Ta_Si in beta-SiC (+1 charge state, excluding phonon scattering by free carriers) was studied in r2SCAN + T-matrix and Boltzmann transport (remark: this method missed its lab check on dopants that give free carriers; the defect's scattering is probably a little low), where its κ_lat(300 K) at a defect concentration of 1×10¹⁷ cm⁻³ equals 498 W m-1 K-1, its κ_L at room temperature with 1 × 10¹⁸ defects/cm³ equals 461 W m-1 K-1, its κ_L at room temperature with 1 × 10¹⁹ defects/cm³ equals 354 W m-1 K-1 and its κ_ph (T = 300 K, N_def = 1 × 10²⁰ cm⁻³) equals 166 W m-1 K-1. Interstitial Ni in BN (F-43m) (charge +2, 2 unpaired electrons, no free-carrier scattering) was studied in PBEsol (partly with r2SCAN force constants) + T-matrix and Boltzmann transport (remark: the same calculation in r2SCAN missed its lab check on dopants that give free carriers; the defect's scattering is probably a little low; leaves out scattering by the defect's spin or reorientation; rough, as a distortion around the defect is nearly unstable), where its κ_lat(300 K) at a defect concentration of 1×10¹⁷ cm⁻³ equals 862 W m-1 K-1, its κ_L at room temperature with 1 × 10¹⁸ defects/cm³ equals 814 W m-1 K-1, its κ_L at room temperature with 1 × 10¹⁹ defects/cm³ equals 595 W m-1 K-1 and its κ_ph (T = 300 K, N_def = 1 × 10²⁰ cm⁻³) equals 253 W m-1 K-1. Within PBEsol (partly with r2SCAN force constants) + T-matrix and Boltzmann transport, Re_Al in 2H-AlN (charge state +2, 2 unpaired electrons, free-carrier scattering neglected, defect concentration 1 × 10²⁰ cm⁻³, directionally averaged) (remark: the same calculation in r2SCAN missed its lab check on dopants that give free carriers; leaves out scattering by the defect's spin or reorientation) is found to have a lattice thermal conductivity at room temperature with defect scattering from the mass difference only of 112 W m-1 K-1. Within r2SCAN + T-matrix and Boltzmann transport, As_Ga in monoclinic Ga2O3 (direction-averaged, octahedral Ga position, defect charge +2, N_defect = 1 x 10^20 cm^-3, carrier scattering of phonons omitted) (remark: this method missed its lab check on dopants that give free carriers; the defect's scattering is probably a little low) is found to have a κ_L (300 K, defect IFC perturbation only) of 17.2 W m-1 K-1. Within HSE06 (partly with r2SCAN force constants) + T-matrix and Boltzmann transport, Hf_C in diamond (C) (charge state q = 0) (remark: the same calculation in r2SCAN missed its lab check; rough, as it's largely extrapolated to long waves; from a small supercell, whose images affect the defect strongly) is found to have a lattice thermal conductivity κ_L (300 K, 1e21 defects/cm³) of 77.8 W m-1 K-1.